AlSb in F-43m, Se substituting for Al, 1 in 27
functional: r2SCAN
remark: doubtful
energy of substitution: 2.37 eV

Ir2Ba4O9 in P-3m1, substitutional selenium impurity at the oxygen site (6-fold site), 1 in every 18 substituted
functional: LDA
remark: doubtful: it includes the strain energy of another functional's geometry
energy of substitution: 4.00 eV

CdCeCsSe3 in Cmcm, substitutional barium impurity at the cesium site, 1 in every 6 substituted
functional: PBEsol
energy of substitution: -0.16 eV

Sn2MoNbS8 in Pmm2, substitutional titanium impurity at the tin site (site 2 of 2), 1 in every 4 substituted
functional: optB88-vdW
remark: doubtful: it includes the strain energy of another functional's geometry
energy of substitution: -3.48 eV

Ti5Si2Bi in Fmmm, substitutional aluminum impurity at the silicon site, 1 in every 8 substituted
functional: LDA
remark: doubtful: it includes the strain energy of another functional's geometry
energy of substitution: 1.57 eV

zinc orthovanadate (Zn3V2O8) in Cmce, substitutional titanium impurity at the zinc site (site 2 of 2), 1 in every 6 substituted
functional: r2SCAN
energy of substitution: -2.95 eV

skutterudite Pt4BaGe12, substitutional silver impurity at the platinum site, 1 in every 8 substituted
functional: optB88-vdW
remark: doubtful: it includes the strain energy of another functional's geometry
energy of substitution: 1.68 eV

W in Im-3m, Pt substituting for W, 1 in 32
functional: HSE06
remark: doubtful
energy of substitution: 1.00 eV

InAg5 in P-62m, substitutional lead impurity at the indium site, 1 in every 6 substituted
functional: vdW-DF2
remark: doubtful: it includes the strain energy of another functional's geometry
energy of substitution: 0.33 eV

InAu5Ge in P4/mmm, substitutional zinc impurity at the indium site, 1 in every 4 substituted
functional: r2SCAN
energy of substitution: 0.11 eV

GaCo2Zr5 in I4/mcm, substitutional tin impurity at the gallium site, 1 in every 4 substituted
functional: r2SCAN+rVV10
energy of substitution: -0.08 eV

PdBaN in P4_2/mmc, substitutional carbon impurity at the nitrogen site, 1 in every 8 substituted
functional: r2SCAN-L
remark: doubtful: it includes the strain energy of another functional's geometry
energy of substitution: 1.43 eV

GaCoY in P31m, substitutional indium impurity at the gallium site, 1 in every 9 substituted
functional: BEEF-vdW
remark: doubtful: it includes the strain energy of another functional's geometry
energy of substitution: 0.59 eV

CdCa2AsSb in Cmc2_1, substitutional copper impurity at the cadmium site, 1 in every 6 substituted
functional: PBEsol
remark: doubtful
energy of substitution: 0.65 eV

Cu2SiS3 in Cmc2_1, substitutional antimony impurity at the copper site, 1 in every 12 substituted
functional: r2SCAN
energy of substitution: 3.11 eV

Sr2SbSnAs in P-1, substitutional silicon impurity at the arsenic site, 1 in every 6 substituted
functional: r2SCAN+D3(BJ)-ATM
remark: doubtful: it includes the strain energy of another functional's geometry
energy of substitution: 2.58 eV

SnTi4C2P in P-6m2, substitutional tantalum impurity at the titanium site (site 2 of 2), 1 in every 16 substituted
functional: PET-OMAD-S (machine-learned potential)
energy of substitution: 0.44 eV

wurtzite gallium(III) phosphide in P6_3mc, substitutional palladium impurity at the gallium site, 1 in every 18 substituted
functional: r2SCAN
energy of substitution: 2.12 eV

AuRu2Nb2 in P4/mbm, substitutional copper impurity at the gold site, 1 in every 6 substituted
functional: r2SCAN
energy of substitution: 0.83 eV

Al3InPAs3 in Pmm2, substitutional magnesium impurity at the indium site, 1 in every 4 substituted
functional: HSE06
energy of substitution: 0.39 eV

Sr2Rh2Ga3 in C2/m, Ir substituting for Rh, 1 in 8
functional: PBEsol
remark: doubtful: the cells may differ in a second way, such as a distortion that only some of them made, so their differences needn't come from the stated change
energy of substitution: 0.25 eV

orthorhombic copper germanate in Pmma, substitutional phosphorus impurity at the oxygen site (3-fold site), 1 in every 24 substituted
functional: r2SCAN+D3(BJ)-ATM
remark: not the ground state; doubtful: it includes the strain energy of another functional's geometry
energy of substitution: 4.48 eV

Nb3CaO6 in Immm, substitutional chlorine impurity at the oxygen site (site 3 of 3), 1 in every 24 substituted
functional: r2SCAN
energy of substitution: 4.41 eV

rhombohedral GST-427, substitutional bismuth impurity at the tellurium site (site 4 of 4), 1 in every 28 substituted
functional: vdW-DF3-opt1
remark: doubtful: it includes the strain energy of another functional's geometry
energy of substitution: 0.94 eV